* MnFeNi6 in P4/mmm, No. 123: PET-OMat-S (machine-learned potential) Voigt–Reuss–Hill shear modulus 93.25 GPa, aggregate Young's modulus Y (VRH) 236.5 GPa, stiffness matrix element C11 242.5 GPa, stiffness matrix element C12 131.8 GPa, stiffness matrix element C13 134.7 GPa, stiffness matrix element C33 242.9 GPa